Computed values

At the r2SCAN level, a V_O defect decorated with H and F in the vicinity of the a-SiO2-on-a-InGaZnO4 interface (structural model 2) (0.4 angstroms inside the SiO2 (amorphous) from interface 1) (remark: one site in one model; shallow levels aren't counted; includes a wider rearrangement of the stack; its depth differs with its charge) shows a charge state stable throughout the band gap of amorphous InGaZnO4 of 2 e.
At the TASK level, interstitial hydrogen near the interface between amorphous HfO2 and the underlying amorphous InGaZnO4 (depth of 0.5 Å in amorphous HfO2 from interface 1, 1 O neighbor(s) in charge state +1, 1 In and 1 Zn neighbor(s) in charge state -1) (remark: one site in one model; shallow levels aren't counted) shows a charge state stable throughout the band gap of amorphous InGaZnO4 of 1 e.
According to HISS, oxygen vacancy (V_O) close to the interface between amorphous Al2O3 and amorphous InGaZnO4 (1.2 angstroms inside the Al2O3 (amorphous) from interface 1) (remark: one site in one model; shallow levels aren't counted; includes a wider rearrangement of the stack; a lower structure may be missing) has a charge state stable throughout the band gap of amorphous InGaZnO4 of 2 e.